Q: What does HSE06 give for Al2SrSe4 (No. 82)?
A: The calculated band gap E_g is 4.0 eV.

Q: What does PBE give for CrLiGe (No. 216)?
A: The calculated band gap E_g is 0.0 eV.

Q: What does HSE06 give for Ag2PbS2 (P-3m1)?
A: The calculated band gap E_g is 1.1 eV.

Q: What does HSE06 give for HgSe (R-3)?
A: The calculated band gap E_g is 2.0 eV.
As measured, HgSe (F-43m) has a band gap of 0.0 eV (zero-gap material).

Task: estimate the r2SCAN result for SnPd (No. 198).
Answer: calculated band gap E_g 0.0 eV
Experiment gives SnPd (B31, Pnma) a band gap of 0 eV (a metal, no gap).

Q: What does r2SCAN give for Be3ZnO4 (No. 31)?
A: The calculated band gap E_g is 5.2 eV.

Q: What does HSE06 give for CuCsS (No. 63)?
A: The calculated band gap E_g is 2.7 eV.

Q: What does PBE give for VNbK2F6 (No. 225)?
A: The calculated band gap E_g is 0.4 eV.

Task: estimate the HSE06 result for TiP2S6 (R3).
Answer: calculated band gap E_g 2.2 eV

Task: estimate the r2SCAN result for Mn2Cs5O6 (No. 12).
Answer: calculated band gap E_g 1.1 eV

Task: estimate the HSE06 result for TlK2BrF4 (No. 123).
Answer: calculated band gap E_g 1.1 eV

Q: What does HSE06 give for CdSr2As2 (No. 36)?
A: The calculated band gap E_g is 1.2 eV.

Q: What does r2SCAN+rVV10 give for ScZr2Br2Cl5 (P1)?
A: The calculated band gap E_g is 0.1 eV.

Q: What does HSE06 give for Li4GeO4 (lithium orthogermanate) (No. 63)?
A: The calculated band gap E_g is 6.2 eV.

Task: estimate the DD-r2SCANH with spin-orbit coupling result for GaLiB2O5 (No. 1).
Answer: calculated band gap E_g 9.0 eV

Q: What does r2SCAN give for manganese(II) titanate-I?
A: The calculated band gap E_g is 1.9 eV.

Q: What does r2SCAN+rVV10 give for RbCuMn3Te4 (Imm2)?
A: The calculated band gap E_g is 0.0 eV.

Q: What does HSE06+D3 give for AuCuCs2O2 (No. 44)?
A: The calculated band gap E_g is 2.4 eV.

Q: What does HSE06 give for La2TeI2 (No. 166)?
A: The calculated band gap E_g is 0.0 eV.

Q: What does HSE06 give for AuCs2SbBr6 (No. 225)?
A: The calculated band gap E_g is 0.3 eV.

Q: What does r2SCAN give for ScTlCs2F6 (No. 146)?
A: The calculated band gap E_g is 5.9 eV.

Q: What does HSE06 give for CeLi2Cl6 (No. 162)?
A: The calculated band gap E_g is 3.2 eV.

Task: estimate the PBE result for B2 ScAg (Pm-3m).
Answer: calculated band gap E_g 0.0 eV

Q: What does HSE06 give for Zn3Na2K2F10 (No. 139)?
A: The calculated band gap E_g is 6.4 eV.